With r2SCAN meta-GGA, we obtain for Cu_{i} in 4H-SiC [P63mc] (4H polytype, charge +1, atom: C with 4 Si at 1.85 to 1.99 Å and 1 Cu at 1.96 Å, 2.0 Å from the defect) a Bader charge of C (ground state) of -2.63 e and a change in the Bader charge of C (from the perfect crystal) of 0.14 e.